DFT results

Calculations on BaHoFe2O5 in Pmma with DFT (r2SCAN) yield a TN (without 4f moments) of 362 K, a bandwidth of spin-wave excitations of 83 meV, a maximum spin-wave velocity of 32 km/s and a minimum spin-wave velocity of 8.4 km/s. Calculations on RuTe₂Y₆ in P6̄2m with r²SCAN+rVV10 yield an elastic anisotropy index Aᵁ of 1.7. With DFT (r2SCAN), we obtain for ScMg8Pt6 in R-3 a Pt-site Vzz of 10.6 ×10²¹ V/m² and an asymmetry parameter η of the Pt EFG tensor of 0.40. Calculations on O₆PtSr₃Zn in R3̄c with DFT (r2SCAN) yield an average linear thermal expansion coefficient at room temperature of 13.6 10⁻⁶/K, a mean αL (300–1000 K) of 14.8 10⁻⁶/K, a mean linear CTE at room temperature (full QHA) of 14.8 10⁻⁶/K, a thermodynamic Gruneisen parameter (300 K) of 1.91, a thermal pressure coefficient γV at room temperature of 4.8 MPa/K and a zero-point lattice expansion ΔV/V of 0.75 % of volume. With r²SCAN+rVV10, we obtain for Bi₂RhY in I4/mmm an elastic anisotropy index Aᵁ of 0.84. With HSE06 with spin–orbit coupling, we obtain for BaAgVS4 in P21/m a Seebeck coefficient S of the undoped material in its most conductive direction at 900 K of 401 μV/K and a thermopower S at 900 K (undoped, direction of second-highest electrical conductivity) of 456 μV/K. Calculations on the 193Ir Mössbauer effect in IrMg₄Pd₂ in R3̄m with DFT (r2SCAN) yield a Mössbauer quadrupole splitting of iridium of -0.29 mm/s, an Ir-site Vzz of -1.87 ×10²¹ V/m² and an asymmetry parameter η of the Ir EFG tensor of 0.00. With HSE06 with spin–orbit coupling, we obtain for hole transport in Bi₂Ge₂Se₅ in P3̄m1 a maximum S²σ/τ at room temperature for abs(S) ≥ 100 μV/K of 22 ×10¹⁰ W/(m K² s). Calculations on the neutral V_Si defect in pyrochlore-type scandium disilicate (Si-rich growth conditions) with DFT (r2SCAN) yield a ΔEf without atomic relaxation of 16.82 eV. With r²SCAN with spin–orbit coupling, we obtain for Al₂FeRh in P4/mmm a magnetocrystalline anisotropy constant of 0.022 MJ/m³ and a magnetic anisotropy energy (MAE) of 0.0072 meV per magnetic atom. Calculations on the 193Ir Mössbauer effect in Ir₂La₆Rh in C2/c with DFT (r2SCAN) yield a Mössbauer quadrupole splitting of iridium of -0.91 mm/s, an Ir-site Vzz of -5.83 ×10²¹ V/m² and an asymmetry parameter η of the Ir EFG tensor of 0.29. With DFT (r2SCAN), we obtain for Cl₂CsHgNO₃ in P6₃/mmc an absolute value of the nuclear quadrupole coupling constant of mercury of 519 MHz, a frequency of the uppermost Hg NQR line of 260 MHz, a N-site Vzz of 0.098 ×10²¹ V/m², an absolute value of the nuclear quadrupole coupling constant of nitrogen of 0.049 MHz and a frequency of the uppermost N NQR line of 0.037 MHz. With r²SCAN with spin–orbit coupling, we obtain for AgCrS₄Ti in Cm a Cr orbital moment for magnetization along the b axis of -0.017 Bohr magnetons and a Cr orbital moment for magnetization along [1 0 0.09] of -0.019 Bohr magnetons. Calculations on B₂IrRhSr in I4̄m2 with DFT (r2SCAN) yield an Ir-site Vzz of 32.3 ×10²¹ V/m², an asymmetry parameter η of the Ir EFG tensor of 0.00, an absolute value of the nuclear quadrupole coupling constant of iridium of 637 MHz and a frequency of the uppermost Ir NQR line of 319 MHz. With r²SCAN with spin–orbit coupling, we obtain for BaLa₂MnSe₅ in I4/mcm a m_orb(Mn) for M ∥ c of 0.013 Bohr magnetons and an orbital contribution to the Mn magnetic moment with spins oriented along the a axis of 0.018 Bohr magnetons. Calculations on the Sb_Sn defect in O₄SnTi in Cm (Wyckoff site 2a, (x, y, z) = (0.68, 0, 0.65), atomic chemical potentials minimizing the defect formation energy) with r²SCAN with HSE06 band edges yield an energy of defect formation with the Fermi level at the gap centre of -1.01 eV. Calculations on Fe₂RuTa in P4mm with r²SCAN with spin–orbit coupling yield a m_orb(Ta) for M ∥ c of -0.021 Bohr magnetons, a m_orb(Ru) for M ∥ c of 0.009 Bohr magnetons and an orbital contribution to the Ru magnetic moment with spins oriented along the a axis of 0.018 Bohr magnetons. With DFT (r2SCAN), we obtain for MnPd₃Sb₄Sr₂ in P4̄m2 an elastic anisotropy index Aᵁ of 0.20. With r²SCAN with spin–orbit coupling, we obtain for Fe₅RhTa₆ in Immm a m_orb(Rh) for M ∥ c of 0.020 Bohr magnetons and a Rh orbital moment for magnetization along the b axis of 0.017 Bohr magnetons. With r²SCAN with spin–orbit coupling, we obtain for CsMnGa₂(PO₄)₃·2H₂O in C2/c a magnetocrystalline anisotropy constant of 0.0087 MJ/m³ and a magnetic anisotropy energy (MAE) of 0.016 meV per magnetic atom. Calculations on Ta on Zr's site in BaZr2F10 in C2/c with r²SCAN with HSE06 band edges yield an acceptor ionization energy (0/-1) of 7.95 eV and an E_CBM - E(0/-1) of 0.34 eV. With HSE06 with spin–orbit coupling, we obtain for an In₀.₀₆₂₅Al₀.₅₆₂₅Ga₀.₃₇₅As/In₀.₄₃₇₅Al₀.₂₅Ga₀.₃₁₂₅P heterostructure on GaAs(001) a conduction band lineup (In₀.₄₃₇₅Al₀.₂₅Ga₀.₃₁₂₅P measured from In₀.₀₆₂₅Al₀.₅₆₂₅Ga₀.₃₇₅As) of -0.014 eV. With DFT (r2SCAN), we obtain for the 197Au Mössbauer effect in Au₄InTi₃ in P4/mmm a Mössbauer quadrupole splitting of gold of 0.69 mm/s, an Au-site Vzz of 6.18 ×10²¹ V/m² and an asymmetry parameter η of the Au EFG tensor of 0.59. Calculations on FePd₂Pt₈ in C2/m with r²SCAN with spin–orbit coupling yield a magnetocrystalline anisotropy constant of 1.19 MJ/m³, a magnetic anisotropy energy (MAE) of 1.2 meV per magnetic atom, an anisotropy field Ba of 6.7 T, a magnetic hardness parameter of 2.76 and a theoretical maximum energy product of 39 kJ/m³. Calculations on BLaMn₂Si₂ in P4/mmm with r²SCAN with spin–orbit coupling yield a magnetocrystalline anisotropy constant of -0.49 MJ/m³ and a magnetic anisotropy energy (MAE) of -0.14 meV per magnetic atom. Calculations on Zn_Ga–Si_As in gallium arsenide with hybrid DFT (HSE06) yield a binding energy Eb for p-type limit, EF = Ev (positive means attraction) of 0.13 eV, a binding energy Eb for EF = Ev + Eg/2 (positive means attraction) of -0.60 eV, a binding energy Eb for n-type limit, EF = Ec (positive means attraction) of -0.60 eV and a binding energy Eb for neutral pair from neutral constituents (positive means attraction) of 0.13 eV. Calculations on the 193Ir Mössbauer effect in AgGaIrLa₂ in P2₁/m with DFT (r2SCAN) yield a Mössbauer quadrupole splitting of iridium of 5.00 mm/s, an Ir-site Vzz of 29.4 ×10²¹ V/m² and an asymmetry parameter η of the Ir EFG tensor of 0.81. With r²SCAN+rVV10, we obtain for a tetragonal NbAs (001)/orthorhombic Ge₂ON₂ (010) junction an interface dipole (ID) of -0.91 eV. Calculations on RbLu(SO4)2 in P2/c (at 600 K) with DFT (r2SCAN) yield a b-direction phonon thermal conductivity kph of 1.2 W/(m K). Calculations on FeO₄Ru in I4₁md with r²SCAN+U yield a one-dimensional rms displacement of Fe atoms at 0 K of 0.040 Å, a one-dimensional rms displacement of Ru atoms at 0 K of 0.030 Å and a one-dimensional rms displacement of O atoms at 0 K of 0.053 Å. With r²SCAN+U+rVV10, we obtain for CoF₂O₂ in P2/c a spin splitting between the valence band edges of 0.00 eV and an energy separation between the spin-up and spin-down conduction band minima of 0.01 eV. With DFT (r2SCAN), we obtain for OsTc in P6̄m2 an Os-site Vzz of -5.03 ×10²¹ V/m² and an asymmetry parameter η of the Os EFG tensor of 0.00.